DFT results

formula; symmetry; system; theory; remark; smallest-magnitude principal value of the ⁵³Cr hyperfine tensor [MHz]; ⁵³Cr A-tensor principal component of second-largest magnitude [MHz]; ⁵³Cr A-tensor principal component of largest magnitude [MHz]; core spin-polarisation contribution to the ⁵³Cr Fermi contact term [MHz]
β-Si3N4; P63/m; Cr on Si's site, charge -2, spin 2, about Cs symmetry, nucleus: Cr with 4 N at 1.94 to 2.00 Å, part of the defect and with the most spin; HSE06; "transition-metal guests' couplings missed their lab check; the orbital term is left out, and may be large"; 12.7; 22.7; 33.2; 47.6
Ga1 N1; -; substitutional Cr impurity at the Ga site (CrGa), charge 0, spin 3/2, about C1 symmetry, nucleus: Cr with 4 N at 1.95 to 1.99 Å, part of the defect and with the most spin; HSE06; "transition-metal guests' couplings missed their lab check; the orbital term is left out, and may be large"; 13.4; 19.8; 31.3; 51.6
monoclinic HfO2; P21/c; Cr on Hf's site, charge +1, spin 1/2, about C1 symmetry, nucleus: Cr with 6 O at 1.64 to 2.22 Å, part of the defect and with the most spin; HSE06; "transition-metal guests' couplings missed their lab check; the orbital term is left out, and may be large"; -2.72; 3.22; 81.8; 68.4
Si; -; complex of a Cr interstitial defect and a B substitutional (Cr_i–B_Si), charge +1, spin 2, about Cs symmetry, nucleus: Cr with 1 B at 2.23 Å and 9 Si at 2.47 to 2.82 Å, part of the defect and with the most spin; HSE06; "transition-metal guests' couplings missed their lab check; the orbital term is left out, and may be large"; 13.6; 13.9; 25.6; 46.5